Calculated properties

Compound  Case  Method  Remark  Result
P42/nmc tetragonal HfO2, B on 12.5% of cation sites, compensating O vacancies on 3.12% of O sites  fully relaxed, single Hf28B4O62 SQS  r2SCAN+rVV10  the tetragonal cell is distorted, and is tetragonal only on average  Bader charge of B (average) 2.42 e; Bader charge of Hf (average) 2.72 e; Bader charge of O (average) -1.38 e
monoclinic ZrO2, space group P21/c, doped with boron (6.25% of cation sites) and containing 1.56% compensating oxygen vacancies  fully relaxed, single Zr30B2O63 SQS  r2SCAN+rVV10  -  Bader charge of B (average) 2.42 e; Bader charge of Zr (average) 2.68 e; Bader charge of O (average) -1.35 e
polar orthorhombic (Pca21) HfO2 with B on 6.25% of the cation sites and compensating vacancies on 1.56% of the O sites  stress-free, one quasi-random Hf30B2O63 cell  r2SCAN+rVV10  -  Bader charge of B (average) 2.42 e; Bader charge of Hf (average) 2.73 e; Bader charge of O (average) -1.38 e